{"compound": "MgZn3Ga2Sb2N8", "space_group": "No. 1", "method": "r2SCAN+rVV10", "enthalpy of formation [eV/atom]": -0.32}